crystal	system	functional	remark	lower bound on log10(r_uptake on Ru(0001) / r_uptake on SiO2) at 150 °C	lower bound on log10(r_uptake on Ru(0001) / r_uptake on SiO2) at 250 °C	lower bound on log10(r_uptake on Ru(0001) / r_uptake on SiO2) at 350 °C	upper estimate of log10 of the uptake rate on Ru(0001) relative to SiO2 at 150 °C	upper estimate of log10 of the uptake rate on Ru(0001) relative to SiO2 at 250 °C	upper estimate of log10 of the uptake rate on Ru(0001) relative to SiO2 at 350 °C
bare Ru(0001) as against amorphous SiO2 with 4.1 × 10¹⁴ OH/cm²	initial uptake of RuO4 after the inhibitor benzotriazole (100 Pa; a full layer wherever it stays), precursor pressure of 10 Pa	transition-state theory on rev-vdW-DF2//r2SCAN+rVV10 (no better than guessing on published processes)	this method missed its lab check on sticking probabilities; first steps on ideal surfaces, not a film's selectivity; one patch of a glass that a learned potential made; the limits are for a further step that takes 1 s or no time; the slab has a lower form; this approach missed its lab check on selectivity; uptake on Ru(0001) may be too high; uptake on SiO2 may be too low	6.0	5.6	5.2	9.0	10.4	11.3